NaCP (Cm), at 0.5 GPa
functional: GGA-PBEsol
remark: doubtful
hole mass (harmonic mean over directions): 1.646 m_e

SbSeBr (P63mc)
functional: r2SCAN+D3(BJ)
elastic constant C33: 27.56 GPa
elastic constant C44: 8.98 GPa
Poisson's ratio (Hill average): 0.271

LaYScGaC (Pmmm), (001)-plane biaxial strain: +1.6%
functional: GGA-PBEsol
volume: 22.5 Å³ per atom

InGaAl2Sb4 (P222)
functional: MACE-MPA-0 (machine-learned potential)
remark: without LO-TO splitting
top optical phonon: 230 cm⁻¹

argyrodite Li6PO5Br
functional: DFT-LDA
remark: doubtful
hole mass (harmonic mean over directions): 2.456 m_e

Ba3CaAg4Se2Te2F4 (I4mm), (001)-plane biaxial strain: +1.6%
functional: SevenNet-l3i5 (machine-learned potential)
energy relative to the unstrained cell: 1.722 meV/atom
mean in-plane stress, positive in tension: 0.720 GPa

CsMnCl3 (Pm-3m)
functional: HSE
energy of formation: -1.84 eV per atom
observed: CsMnCl3 (CsMnCl3-I, rhombohedral, R-3m): formation enthalpy = -228.8 kcal/mol (298 K, solution calorimetry)

niobium diphosphide (C2/m), +3% biaxial strain in (001), no Poisson relaxation
functional: PET-MAD-S 1.6+D3(BJ) (machine-learned potential)
energy relative to the unstrained cell: 25.70 meV/atom
mean in-plane stress, positive in tension: 8.181 GPa